Formula	Symmetry	Theory	N K-edge XLD [Mb]	BSE core-exciton binding energy of the first N K-edge peak [eV]
NOF3	R3m	BSE on r2SCAN	26.40	7.6